Simulation summary

At the rVV10 level, CaAgTeI in #166 shows a C13 of 16.23 GPa, a C33 of 34.43 GPa, a C44 of 9.03 GPa and a Poisson's ratio (Voigt–Reuss–Hill average) of 0.316.

According to TASK, CoPdAg2In in #156 (+2.4% (0001) biaxial strain, out-of-plane dimension fixed) has a net spin moment of 0.45 μ_B/atom.

According to PBEsol, Sr2MgAlIn2 in #8 has a lowest q = 0 optical phonon frequency ν_opt (minus sign if imaginary) of 65.04 cm⁻¹.

According to HSE06, AuGeAs2 in #12 (+3% (100) biaxial strain) has a cell volume per atom of 21.3 Å3/atom.

At the BEEF-vdW level, ordered Ge1.5Sn1.5C in #160 shows a cell volume per atom of 21.1 Å3/atom.

According to PBEsol, Li4Mg2Cd2BiSb3 in #42 has a cell volume per atom of 24.5 Å3/atom.

According to r2SCAN+rVV10, BaPbPtO3 in #12 has a cell volume per atom of 16.6 Å3/atom.

According to PBEsol, Rh2PdSn in #139 has a Debye temperature from elastic constants of 332.7 K.